| Crystal | Space group | Theory | Remark | Result |
|---|---|---|---|---|
| Sc₃Ru₃AlGe₂ | P6̄2m, no. 189 | r²SCAN | - | G-modulus 87.7 GPa; modulus of elasticity 221 GPa; Poisson's coefficient ν 0.26; volumetric mass density 7.02 g/cm^3; bulk modulus of elasticity 155 GPa; universal elastic anisotropy index 0.14 |
| Y₂ScS₃ | P3̄m1, no. 164 | r²SCAN | metallic, and in good metals electrons carry most of the heat | ratio of bulk modulus to shear modulus 1.98; speed of sound (longitudinal) 6.19 km s⁻¹; transverse acoustic velocity 3.40 km s⁻¹; average acoustic velocity 3.79 km s⁻¹; Debye temp. 416 K; minimum lattice thermal conductivity κ_min 0.98 W/m-K |